{"compound": "Ti6CrFe5N2", "space_group": "#74", "method": "r²SCAN", "ΔHf [eV atom⁻¹]": -0.7}
{"compound": "MgAu2S2", "space_group": "#2", "method": "r2SCAN+rVV10", "ΔHf [eV atom⁻¹]": -0.7}
{"compound": "Th2GaSi3", "space_group": "#44", "method": "r²SCAN", "ΔHf [eV atom⁻¹]": -0.6}
{"compound": "Ti2FeCoSi", "space_group": "#160", "method": "r²SCAN", "ΔHf [eV atom⁻¹]": -0.4}
{"compound": "Bi3InO6", "space_group": "#148", "method": "r²SCAN", "ΔHf [eV atom⁻¹]": -1.4}
{"compound": "B5AsN4", "space_group": "#1", "system": "ISPIN = 1", "method": "r2SCAN+rVV10", "ΔHf [eV atom⁻¹]": -1.1}
{"compound": "Bi2CuAlS5", "space_group": "#71", "method": "r2SCAN+rVV10", "ΔHf [eV atom⁻¹]": -0.4}
{"compound": "Cr4CH3", "space_group": "#166", "method": "r²SCAN", "ΔHf [eV atom⁻¹]": 0.0}
{"compound": "MnCr6VTe12", "space_group": "#149", "method": "r²SCAN", "ΔHf [eV atom⁻¹]": -0.5}
{"compound": "SrAl3B", "space_group": "Amm2", "method": "r²SCAN", "ΔHf [eV atom⁻¹]": -0.3}
{"compound": "Li5NbP3", "space_group": "#44", "method": "r²SCAN", "ΔHf [eV atom⁻¹]": -0.8}
{"compound": "YGeO3", "space_group": "#12", "method": "r²SCAN", "ΔHf [eV atom⁻¹]": -2.8}
{"compound": "FeTe2", "space_group": "Pa-3", "method": "r2SCAN+rVV10", "ΔHf [eV atom⁻¹]": -0.1, "lab value": "FeTe2 (Pnnm): formation enthalpy -17.2 kcal/mol (298 K)"}
{"compound": "Cu8MnTa10F60", "space_group": "I4/m", "method": "r2SCAN+U", "ΔHf [eV atom⁻¹]": -3.0}
{"compound": "Cu2Co3O4", "space_group": "#121", "method": "r2SCAN+U", "ΔHf [eV atom⁻¹]": -0.9}
{"compound": "YScZrO5", "space_group": "#14", "method": "r²SCAN", "ΔHf [eV atom⁻¹]": -3.8}
{"compound": "HgCdGeSiP4", "space_group": "#82", "method": "r2SCAN+rVV10", "ΔHf [eV atom⁻¹]": -0.1}
{"compound": "HfGe3", "space_group": "#51", "method": "r²SCAN", "ΔHf [eV atom⁻¹]": -0.3}
{"compound": "Ba3Sb2P4", "space_group": "#2", "method": "r²SCAN", "ΔHf [eV atom⁻¹]": -0.9}
{"compound": "Y4C6N2(N2)3(CN2)6", "space_group": "P1", "method": "r2SCAN+rVV10", "ΔHf [eV atom⁻¹]": -0.5}
{"compound": "TaSi2N4", "space_group": "#194", "method": "r²SCAN", "ΔHf [eV atom⁻¹]": -1.2}
{"compound": "Ti6MnGe", "space_group": "#200", "method": "r²SCAN", "ΔHf [eV atom⁻¹]": -0.2}
{"compound": "orthorhombic lanthanum rhodate", "method": "r2SCAN+rVV10", "ΔHf [eV atom⁻¹]": -2.4}
{"compound": "AlSnN", "space_group": "#156", "method": "r2SCAN+rVV10", "ΔHf [eV atom⁻¹]": -1.0}